formula	symmetry	system	method	remark	result
4H-SiC	P63mc	Be on Si's site next to Mg on Si's site, in its lowest form at each charge	hybrid DFT (HSE06)	the spin is unsure; it may have changed its form; not checked against measurements	change in formation energy at +2% biaxial strain in the (001) plane (charge -2, Fermi level at the valence band top) -463 meV
cubic ZnS	-	Pt_Zn	r²SCAN with HSE06 band edges	-	zero phonon line (hole capture at charge -1) 2.00 eV; relaxation energy (hole capture at charge -1) 0.63 eV; mean phonon energy (hole capture at charge -1) 17 meV; lower bound on the Huang Rhys factor (hole capture at charge -1) 36.3; classical barrier to nonradiative capture (hole capture at charge -1) 0.73 eV; emission width at 300 K (hole capture at charge -1) 0.43 eV
a single In adatom at a close-packed step of Al(100)	-	-	RPBE	the same calculation in r2SCAN+rVV10 missed its lab check on metal adatoms	adsorption energy at the step's foot, from the free atom (negative if bound) -2.253 eV
rutile SnO2	#136	Fe_Sn, total magnetic moment 3 μB for q = +1 and 4 μB for q = 0	DD-r²SCAN + one-dimensional multiphonon theory with HSE06 coupling	from an extrapolated curve; other routes probably dominate; such values missed their lab check badly, and real capture can be far faster	direct multiphonon capture cross-section at 300 K (hole capture at charge 0) 1.4e-17 cm²
single Pt adatom at a close-packed step on vicinal Ta(110)	-	-	transition-state theory on RPBE with PBEsol's prefactor	the same calculation in r2SCAN+rVV10 missed its lab check on barriers	rate per path of hopping on the terrace (25 °C) 26 s⁻¹; rate per path of hopping on the terrace (100 °C) 3500 s⁻¹; rate per path of hopping on the terrace (250 °C) 970000 s⁻¹; rate per path of hopping on the terrace (400 °C) 2.2e+07 s⁻¹
transition state in the aqueous cleavage of the Ti-O bond of Ti(OSiH3)2(OH)-OSiH3 (a cluster model of a silicate of Ti) by OH⁻	-	3 further explicit waters, etchant at 1 mol/L, hydrolysis; at this point: Ti-O breaks	B3LYP-D4/C-PCM	-	Ti-O distance (bond to the leaving group) 2.872 Å; magnitude of the imaginary frequency 56 cm-1
the gas-phase dissociative electron attachment e⁻ + MoCpF2 → MoCpF⁻ + F	-	-	CCSD(T)//ωB97X-D3(BJ)	not checked against measurements; a ground state's spin is unsure	thermochemical threshold energy at 0 K 4.05 eV
amorphous In-Ga-Zn oxide (In:Ga:Zn = 2:1:2)	-	O atom (neighbours Ga at 1.88 Å (which has 4 O), Ga at 1.90 Å (4 O), Zn at 2.04 Å (4 O), In at 2.29 Å (5 O)), defect-free, quenched sample 5, 1 eV broadening, energy scale calibrated to ZnO's measured peak	r²SCAN with a full core hole	such values missed their lab check; a learned potential made the glass	onset of the O K-edge absorption (where the cross-section reaches 0.25 Mb) 532.90 eV; centroid of the O K-edge absorption (over 528 to 548 eV) 538.88 eV; peak energy of the O K-edge absorption (1st of 2 peaks) 535.5 eV; peak energy of the O K-edge absorption (2nd of 2 peaks) 537.5 eV
amorphous In-Ga mixed oxide with a molar In-to-Ga ratio of 2:1	-	O atom (bonded to 3 In and 1 Ga; 3.70 Å from the defect) at an O vacancy holding two H (charge +2; as one H on metal and a hydroxyl; the missing O was bonded to 1 In and 2 Ga; nearest metals Ga at 2.0 Å, Ga at 2.1 Å, In at 2.4 Å, In at 3.0 Å and Ga at 3.7 Å)	DFT (r2SCAN)	not checked against measurements; a learned potential made the glass; without the cell's charged background, about 0.2 eV higher per unit of positive charge; with the core hole its sign may differ	initial-state O 1s binding-energy shift (relative to its element's mean in the defect-free film) 0.32 eV; initial-state O 1s binding-energy shift (relative to the same atom without the defect) 0.25 eV
an NbOI2-type monolayer of TiOI2	-	in a form with the cell's two metals shifted opposite ways, on its own relaxed lattice	DFT (PBEsol)	not checked against measurements; rough, as the gap is nearly or fully closed; the gap closes away from the polar form, so it's sensitive to the k-mesh	energy relative to the polar form 5.67 meV per 8-atom cell
bare Ir(111) surface	-	ordered monolayer of the carboxylic acid C7H5F9O2 (R-COOH → RCOO* + ½ H2, R = 1H,1H,2H,2H-perfluorohexyl), 2.62 molecules per square nanometre, with 1 in the computational cell	rev-vdW-DF2	not checked against measurements; a thicker slab probably binds a little more strongly	reaction energy per molecule (from the uncoated surface and the gas, negative if favourable) -1.16 eV; reaction energy per area (from the uncoated surface and the gas, negative if favourable) -3.0 eV/nm²
TiSi2	#63	He_i diffusion	DFT (r2SCAN)	not checked against measurements; the barrier within one plane is at rougher settings; reaching this path from the most stable site may cost more	migration barrier for diffusion within the (010) plane (without zero-point energy) 1.04 eV; migration barrier for diffusion within the (010) plane (with zero-point energy) 1.01 eV
Ru	#194	randomly placed Ag atoms on Ru sites, defect-to-lattice-site ratio 3.1:100	DFT (PBEsol)	-	root-mean-square displacement of the atoms from their lattice sites 0.03 Å; largest principal strain against the perfect crystal at equal volume (in any cell, uncertain by up to 2 points) 0.2 %
am-HfO2 with a surface OH concentration of 6.7 per nm²	-	Cl atom (in Cl3Ge; bonded to Ge; one of 3 alike) of reacted GeCl4 (split into Cl3Ge (on O) and Cl (on Hf)), θ = 0.84 nm⁻²	r²SCAN+rVV10	one small patch, and a learned potential made the glass; other products may be lower	bond length Cl-Ge 2.11 Å; height above the adsorbate-free surface's top heavy atom 3.2 Å
the reaction Si3H8* → SiH3SiH2SiH2* + H* on Si-terminated IrSi(011) (axes b < a < c) precovered with 5.1 F per nm²	-	1.57 nm² cell	r²SCAN+rVV10//rev-vdW-DF2	the same calculation in rev-vdW-DF2 missed its lab check on clean surfaces' barriers; the clean surface's value is doubtful	energy of the transition state less that on the clean surface, both relative to the gas -0.13 eV
otherwise H-covered Si(001)-2×1	-	band of the Si-H stretch of SiH bonded to three Si (one mode per cell) at the reacting site after the step H2O(g) → OH* + H* (at the two atoms of one dimer (bare Si and bare Ge)), 2.4 nm² cell	DFT (PBEsol)	the product may have lower forms	mean length of the stretching bonds 1.509 Å